With vdW-DF2, we obtain for a neutral Ba vacancy in NaBa3IrO6 (space group R-3c) (44-atom cell) a density of states within about 0.4 eV of the Fermi level of 0.355 states/eV per atom, a spin polarisation near the Fermi level of -59.41 %, a net spin moment of the cell of 9.992 μB and a largest spin moment on one atom of 1.278 μB. Calculations on Mg3Ni2Ga (space group Fd-3m) with HSE06 yield a density of states within about 0.4 eV of the Fermi level of 0.336 states/eV per atom. With PBEsol, we obtain for Sn_Al (4-fold site) in La2ScPt4Al3 (space group C222) (1 of 9 replaced) a density of states within about 0.4 eV of the Fermi level of 0.720 states/eV per atom. With OFR2, we obtain for Y2Zr2N3 (space group C2/m) a density of states within about 0.4 eV of the Fermi level of 0.380 states/eV per atom. Calculations on neutral Hf_Ga in full-Heusler HfCo2Ga (32-atom simulation cell) with LDA yield a density of states within about 0.4 eV of the Fermi level of 0.713 states/eV per atom, a spin polarisation near the Fermi level of 7.79 %, a net spin moment of the cell of 5.258 μB and a largest spin moment on one atom of 0.362 μB. With PBEsol, we obtain for Cr_Rh in L12 TaRh3 (space group Pm-3m) (1 of 24 replaced) a density of states within about 0.4 eV of the Fermi level of 0.616 states/eV per atom, a spin polarisation near the Fermi level of 2.13 % and a largest spin moment on one atom of 2.237 μB. Calculations on Rh_Ir in EuIrAl4Si2 (space group P4/mmm) (1 of 4 replaced) with PBEsol yield a density of states within about 0.4 eV of the Fermi level of 0.557 states/eV per atom, a spin polarisation near the Fermi level of 54.32 %, a net spin moment of the cell of 27.08 μB and a largest spin moment on one atom of 6.732 μB. Calculations on La3Rh2Ga3 (space group P-62m) with r2SCAN (remark: doubtful: this method may have relaxed the cell to another structure than the given one) yield a density of states within about 0.4 eV of the Fermi level of 0.817 states/eV per atom and a highest zone-centre vibration of the computed cell of 199.7 cm⁻¹.